Formula; Space group; Case; Theory; Heat of formation [eV atom⁻¹]
CsCr₂OsO₆; No. 193; -; r²SCAN+U; -1.93
ZrNiCu2; Pnma; -; DFT (r2SCAN); -0.22
MgMn₃Ni₃Rh; No. 166; -; DFT (r2SCAN); -0.31
Ti₅Mn₄; No. 162; -; DFT (PBEsol); -0.18
TaPt2B; P63/mmc; -; DFT (r2SCAN); -0.31
Cs4VS4; P42/nmc; -; r²SCAN+rVV10; -1.39
Rb₃Ni₂Cl₉; No. 13; -; DFT (r2SCAN); -1.44
La₂Fe₄AlSi₃; No. 38; spin-restricted; DFT (r2SCAN); -0.28
CuSc₂TaN₄; No. 11; -; DFT (r2SCAN); -1.47
Ti₂MnFeRuCu; No. 129; -; DFT (r2SCAN); -0.34
Sr3Ca2O5; P-3m1; -; DFT (r2SCAN); -3.05
CoTi₂Se₄; No. 12; -; DFT (r2SCAN); -1.09
Ba₃O₂(O₂); No. 58; -; DFT (r2SCAN); -2.46
In₃WO₆; No. 8; -; DFT (r2SCAN); -1.82
Ba₂SmMgN₃; No. 11; -; r²SCAN+rVV10; -1.01
Nd₂Pd₃Sb₄; No. 64; -; r²SCAN+rVV10; -0.86